HISS predicts that PtAu (P63/mmc) (remark: doubtful: it includes the strain energy of another functional's geometry) has an E − E(CuPt-type) of 13.65 meV per atom.